ZrTi2NbN4 (R3m); MACE-MPA-0 (machine-learned potential); bulk modulus 268 GPa
Ga2AlN3 (Cm), neutral Cu interstitial, 36-atom cell, from the pure elements; DFT-LDA (remark: doubtful: it includes the strain energy of another functional's geometry); formation energy 5.80 eV
Ge3Si3N8 (P-6); r2SCAN+D3(BJ); volume 11.2 Å³/atom
CaTaFe4 (F-43m), Hf on the Ta site (Hf_Ta), on 1 of 4 sublattice sites; DFT (PBE) (remark: doubtful: it includes the strain energy of another functional's geometry); substitution energy -0.62 eV
corundum-type In2O3 (R-3c), (0001) surface, 4.9 Å film; DFT (PBEsol); surface energy 1.25 J/m2
WC-type NbN(11-20) surface, 5.9 Å thick; PET-OMAD-S (machine-learned potential); surface energy 2.79 J/m2
GaAl5Sb5As (Pm); DFT (PBE); electron effective mass 0.08 m_e
PtPdSi2 (P2_1/m); DFT (PBE); volume 15.3 Å³/atom